First-principles data

## Sn<sub>3</sub>Al<sub>2</sub>La<sub>3</sub> [Cmcm, orthorhombic]
r2SCAN results
electrons per atom (filled shells, Sn 5s): 1.3
band centre from the Fermi level (filled shells, Sn 5s): -7.55 eV
electrons per atom (filled shells, Sn 5p): 2.7
band centre from the Fermi level (filled shells, Sn 5p): -2.50 eV

## La3Re2O10 [C2/m]
r2SCAN results
electrons per atom (filled shells, La 5d): 1.1
band centre from the valence band top (filled shells, La 5d): -4.49 eV
electrons per atom (filled shells, La 4f): 0.2
band centre from the valence band top (filled shells, La 4f): -3.39 eV
electrons per atom (filled shells, Re 5d): 4.2
band centre from the valence band top (filled shells, Re 5d): -5.70 eV

## Cu<sub>2</sub>YLaO<sub>2</sub>Se<sub>2</sub> [P4mm, tetragonal]
r2SCAN results
electrons per atom (filled shells, La 5d): 1.3
band centre from the valence band top (filled shells, La 5d): -4.23 eV
electrons per atom (filled shells, La 4f): 0.2
band centre from the valence band top (filled shells, La 4f): -3.18 eV
electrons per atom (filled shells, Y 4d): 1.3
band centre from the valence band top (filled shells, Y 4d): -4.25 eV

## Mg<sub>2</sub>LaGe<sub>2</sub> [P4/mmm, tetragonal]
r2SCAN results
electrons per atom (filled shells, Ge 4p): 3.4
band centre from the Fermi level (filled shells, Ge 4p): -2.71 eV

## Sr7Al10 [R-3m]
r2SCAN results
electrons per atom (filled shells, Al 3p): 2.6
band centre from the Fermi level (filled shells, Al 3p): -2.28 eV

## ZnYF<sub>5</sub> [C2/c, monoclinic]
r2SCAN results
electrons per atom (filled shells, Y 4d): 0.9
band centre from the valence band top (filled shells, Y 4d): -3.20 eV
electrons per atom (filled shells, Zn 3d): 10
band centre from the valence band top (filled shells, Zn 3d): -2.83 eV
electrons per atom (filled shells, F 2p): 5.7
band centre from the valence band top (filled shells, F 2p): -2.64 eV

## C<sub>18</sub>H<sub>26</sub>N<sub>6</sub>O<sub>10</sub> [P-1, triclinic]
r²SCAN+rVV10 results
electrons per atom (filled shells, C 2p): 2.6
band centre from the valence band top (filled shells, C 2p): -5.07 eV
electrons per atom (filled shells, H 1s): 0.6
band centre from the valence band top (filled shells, H 1s): -5.70 eV
electrons per atom (filled shells, O 2p): 4.7
band centre from the valence band top (filled shells, O 2p): -3.08 eV

## Ag<sub>2</sub>GeS<sub>3</sub> [Cmc2<sub>1</sub>, orthorhombic]
r2SCAN results
electrons per atom (filled shells, Ag 4d): 9.8
band centre from the valence band top (filled shells, Ag 4d): -3.11 eV
electrons per atom (filled shells, Ge 4s): 1.2
band centre from the valence band top (filled shells, Ge 4s): -10.62 eV
electrons per atom (filled shells, Ge 4p): 2.2
electrons per atom (filled shells, S 3p): 4.7

## C4H5LiO6 [P21]
r²SCAN+rVV10 results
electrons per atom (filled shells, H 1s): 0.5
band centre from the valence band top (filled shells, H 1s): -6.07 eV
electrons per atom (filled shells, C 2p): 2.2
band centre from the valence band top (filled shells, C 2p): -5.67 eV
electrons per atom (filled shells, O 2p): 4.8
band centre from the valence band top (filled shells, O 2p): -3.44 eV

## C<sub>9</sub>H<sub>14</sub>N<sub>2</sub>O<sub>7</sub> [P2<sub>1</sub>, monoclinic]
r²SCAN+rVV10 results
electrons per atom (filled shells, N 2p): 3.7
band centre from the valence band top (filled shells, N 2p): -4.65 eV

## ZrSc<sub>4</sub>P<sub>5</sub> [Immm, orthorhombic]
r2SCAN results
electrons per atom (filled shells, Sc 3d): 1.8
electrons per atom (filled shells, Zr 4d): 2.9
electrons per atom (filled shells, P 3p): 4.0
band centre from the Fermi level (filled shells, P 3p): -3.16 eV

## ZrNi2Sn2 [P4/nmm]
r2SCAN results
electrons per atom (filled shells, Sn 5p): 3.0
band centre from the Fermi level (filled shells, Sn 5p): -3.68 eV

## CoLiS<sub>4</sub> [P2<sub>1</sub>/c, monoclinic]
r2SCAN results
electrons per atom (filled shells, Co 3d): 7.7
band centre from the valence band top (filled shells, Co 3d): -2.19 eV
electrons per atom (filled shells, S 3p): 4.4
band centre from the valence band top (filled shells, S 3p): -4.09 eV

## Pb<sub>2</sub>TeO<sub>6</sub> [P-31c, trigonal]
r2SCAN results
electrons per atom (filled shells, Te 5p): 1.3
band centre from the valence band top (filled shells, Te 5p): -5.57 eV
electrons per atom (filled shells, O 2p): 4.9
band centre from the valence band top (filled shells, O 2p): -2.86 eV

## In<sub>2</sub>Rh<sub>3</sub>Mg [Cmmm, orthorhombic]
r2SCAN results
electrons per atom (filled shells, Rh 4d): 8.6
band centre from the Fermi level (filled shells, Rh 4d): -2.16 eV
electrons per atom (filled shells, In 5s): 1.0
band centre from the Fermi level (filled shells, In 5s): -6.57 eV
electrons per atom (filled shells, In 5p): 2.1
band centre from the Fermi level (filled shells, In 5p): -3.72 eV

## La2Mg16Pd [R3m]
r2SCAN results
electrons per atom (filled shells, La 5d): 3.0
band centre from the Fermi level (filled shells, La 5d): -1.17 eV
electrons per atom (filled shells, La 4f): 0.1
band centre from the Fermi level (filled shells, La 4f): -0.88 eV
electrons per atom (filled shells, Pd 4d): 9.6
band centre from the Fermi level (filled shells, Pd 4d): -2.61 eV